Task: estimate the r2SCAN+rVV10 result for SSeW (P-3m1) (at T = 600 K).
Answer: lattice thermal conductivity κ_L in the a direction 38 W/m·K, κ_L along b 38 W/m·K and LTC along the c-axis 1.2 W/m·K

Q: What does r2SCAN give for Sr2Cu3O4Cl2 (I4/mmm) (at 600 K)?
A: The lattice thermal conductivity κ_L in the a direction is 2.8 W/m·K, the κ_L along b is 2.8 W/m·K and the LTC along the c-axis is 0.68 W/m·K.